DFT results

compound; space group; system; method; molecular CH4 adsorption energy (DFT, r2SCAN) [eV]
Y5Si4 (1 0 0); P21/c; -; DFT-r2SCAN; -0.19
ZrTe2; Fd-3m; (100) surface; DFT-r2SCAN; -0.09
A15 Nb3Sb (2 1 1); -; -; DFT-r2SCAN; -0.31
Th6Mn23-type Y6Fe23 (1 0 0); -; -; DFT-r2SCAN; -0.23
ordered Mg0.5Cd0.5Te (1 0 0); P-4m2; -; DFT-r2SCAN; -0.23
Cd2Ge2AsP3; C2; (30-1) surface; DFT-r2SCAN; -0.11
L12 TaIr3 (1 1 1); -; -; DFT-r2SCAN; -0.07
Sc2Pd3Sn; P-3m1; (11-20) surface; DFT-r2SCAN; -0.19